Calculated properties

Formula; Space group; Theory; Remark; Result
intermetallic ZnGa3; P4/mmm; rMGGAC; doubtful: the run may have ended in a false, metastable or unconverged electronic or spin state; "density of states within about 0.2 eV of the Fermi energy 0.352 states/eV per atom; mean Fermi speed 13.44 10⁵ m/s"
hafnium titanium bismuth phosphide HfTi3Bi2P2; P3m1; SCAN+rVV10; -; formation energy per atom -0.9 eV per atom